DFT results

crystal; symmetry; case; functional; result; measured
barium zirconium hafnium oxide (Ba3ZrHf2O9); No. 123; -; LDA; "density 7.899 g/cm³; mean distance to the nearest neighbour 2.231 Å; lattice constant a 4.128 Å; lattice constant c 12.39 Å; mean distance from the Ba site to its 12 nearest neighbours 2.919 Å"; -
CSi2O6; No. 21; -; PBE; "density 2.541 g/cm³; mean distance to the nearest neighbour 1.493 Å; lattice constant a 4.937 Å; lattice constant b 8.202 Å; lattice constant c 5.298 Å; mean distance from the C site to its 4 nearest neighbours 1.385 Å"; -
tungsten trisulphide (WS3); No. 113; -; PBEsol; "density 4.659 g/cm³; mean distance to the nearest neighbour 2.235 Å; lattice constant a 9.207 Å; lattice constant c 4.710 Å; mean distance from the S site to its first shell of neighbours 2.299 Å"; -
MoVS3Te; Pmn21; -; PBE+D3(BJ); "density 5.532 g/cm³; mean distance to the nearest neighbour 2.413 Å; lattice constant a 3.235 Å; lattice constant b 5.583 Å; lattice constant c 12.32 Å; mean distance from the Mo site to its 4 nearest neighbours 2.382 Å"; -
Ag3Sn intermetallic; No. 221; -; PBEsol; "density 10.10 g/cm³; mean distance to the nearest neighbour 2.952 Å; lattice constant a 4.175 Å; mean distance from the Sn site to its 12 nearest neighbours 2.952 Å"; Ag3Sn (Pmmn): density = 9.83 g/cm³ (aged filings)
vacancy-ordered double perovskite potassium hexabromostannate; No. 225; -; PBEsol; "density 3.854 g/cm³; mean distance to the nearest neighbour 2.858 Å; lattice constant a 10.52 Å; mean distance from the K site to its 12 nearest neighbours 3.721 Å"; "a = 10.5 Å (J1_1 (K2PtCl6 type), diffraction); K2SnBr6 (phase not stated): density = 3.783 g/cm³"
SnWO5; I4mm; -; LDA; "density 4.944 g/cm³; mean distance from the Sn site to its 5 nearest neighbours 1.973 Å"; -
zirconium niobium nitride (ZrNbN2); No. 227; -; r2SCAN; "density 7.751 g/cm³; mean distance to the nearest neighbour 2.244 Å; lattice constant a 8.992 Å"; -
PbGeSe3; No. 160; -; rev-vdW-DF2; "density 6.937 g/cm³; mean distance to the nearest neighbour 2.753 Å; lattice constant a 3.930 Å; lattice constant c 27.75 Å; mean distance from the Ge site to its 6 nearest neighbours 2.717 Å"; -
lanthanum copper oxide (LaCuO3); No. 221; P4/mmm starting geometry; r2SCAN; "density 7.329 g/cm³; mean distance to the nearest neighbour 2.081 Å; lattice constant a 3.843 Å; shortest distance from Cu to another atom 1.921 Å"; -
CdCuCo4O8; F-43m; -; PBE; "density 6.275 g/cm³; mean distance to the nearest neighbour 1.947 Å; lattice constant a 8.298 Å; mean distance from the Cu site to its 4 nearest neighbours 2.028 Å"; -
wurtzite SnC; P63mc; -; PBE; "density 6.603 g/cm³; mean distance to the nearest neighbour 2.199 Å; lattice constant a 3.593 Å; lattice constant c 5.880 Å; mean distance from the Sn site to its 4 nearest neighbours 2.202 Å"; -
Cd5S4Te; No. 160; -; PBEsol; "density 5.115 g/cm³; mean distance to the nearest neighbour 2.550 Å; lattice constant a 4.212 Å; lattice constant c 51.84 Å; mean distance from the Cd site to its 4 nearest neighbours 2.588 Å"; -
GaY5N6; Amm2; -; r2SCAN; "density 5.105 g/cm³; mean distance to the nearest neighbour 2.215 Å; lattice constant a 4.873 Å; lattice constant b 3.884 Å; lattice constant c 20.57 Å; mean distance from the Y site to its 5 nearest neighbours 2.350 Å"; -
rubidium barium zinc fluoride (Rb2BaZnF6); No. 123; -; PBEsol; "density 3.965 g/cm³; mean distance to the nearest neighbour 2.353 Å; lattice constant a 4.791 Å; lattice constant c 8.896 Å; mean distance from the Ba site to its 6 nearest neighbours 2.463 Å"; -
hafnium tungsten niobium oxide (HfW2NbO8); No. 10; -; PBEsol; "density 9.147 g/cm³; mean distance to the nearest neighbour 1.991 Å; lattice constant a 4.920 Å; lattice constant b 2.879 Å; lattice constant c 9.833 Å; β of the conventional cell 90.89 °"; -